DFT results

LuHCl, neutral hydrogen vacancy defect in a sheet, 24-atom host supercell by DFT-PBEsol (remark: doubtful) → work function φ 3.69 eV
Y2Mg4Ca3(10-10) surface (P-3m1, No. 164), slab thickness = 9.5 Å by MS-B86bl → work function φ 2.80 eV
ScSe(11-20) surface (P-6m2, No. 187), slab thickness = 9.0 Å by DFT-PBEsol → work function φ 3.35 eV
Rh3Ir(110) surface (Pmmm, No. 47), slab thickness = 8.8 Å by DFT-r2SCAN → work function φ 5.25 eV
ThP2S6(100) surface (P42/m, No. 84), slab thickness = 13.9 Å by r²SCAN+SOC → work function φ 5.63 eV
Zr2AgIn (P4/mmm), (110) surface, 8.8 Å film by HLE17 → work function φ 4.18 eV
TaAs2(101) surface (I4/mmm, No. 139), slab thickness = 9.5 Å by MS1 → work function φ 4.82 eV
GaNi2Si(110) surface (P4/mmm, No. 123), slab thickness = 3.9 Å by DFT-PBEsol → work function φ 4.92 eV
In2SeS(100) surface (P2/m, No. 10), slab thickness = 18.5 Å by optPBE-vdW → work function φ 5.35 eV
RuSrSb2(100) surface (P4/nmm, No. 129), slab thickness = 6.5 Å by DFT-r2SCAN → work function φ 3.52 eV
Zr2N(001) surface (I41/amd, No. 141), slab thickness = 4.8 Å by MS1 → work function φ 2.81 eV
InAg2MgBa(100) surface (I-4m2, No. 119), slab thickness = 9.0 Å by DFT-r2SCAN → work function φ 3.22 eV
Ga2Ni4Sr(101) surface (I4/mcm, No. 140), slab thickness = 10.5 Å by DFT-r2SCAN → work function φ 3.37 eV
GaPdY(001) surface (Pnma, No. 62), slab thickness = 3.8 Å by DFT-PBEsol → work function φ 2.88 eV
PtIrZr2Si2(100) surface (Pmn21, No. 31), slab thickness = 7.8 Å by DFT-r2SCAN → work function φ 4.43 eV
Au2CuSn4 (C2/m), (110) surface, 7.7 Å film by DFT-PBEsol → work function φ 4.28 eV
Ta4Ru (I4/m), (110) surface, 10.2 Å film by MGGAC → work function φ 4.14 eV
Mo3TaC2N2(11-20) surface (P-6m2, No. 187), slab thickness = 4.3 Å by optB88-vdW → work function φ 4.41 eV
LaCa4Sr2(11-20) surface (P3m1, No. 156), slab thickness = 7.8 Å by DFT-HSE06 → work function φ 2.62 eV
Ti6Pb2O (P-3m1), (10-10) surface, 15.4 Å film by DFT-r2SCAN → work function φ 4.08 eV
NiMoSi(001) surface (Pnma, No. 62), slab thickness = 10.4 Å by DFT-PBEsol → work function φ 4.50 eV
hexagonal C40 TiSi2(11-20) surface, slab thickness = 6.2 Å by HISS → work function φ 4.11 eV [expt.: TiSi2 (Fddd): work function = 4 eV]
CuNi2(001) surface (I41/amd, No. 141), slab thickness = 10.5 Å by DFT-r2SCAN → work function φ 4.84 eV
Pt3Rh2(110) surface (I4/mmm, No. 139), slab thickness = 5.8 Å by DFT-HSE06 → work function φ 5.50 eV